Calculated properties

Formula; Symmetry; Theory; Remark; Formation energy [eV per atom]
Hf4O7Te; Pmm2, No. 25; PBE; doubtful: it includes the strain energy of another functional's geometry; -3.05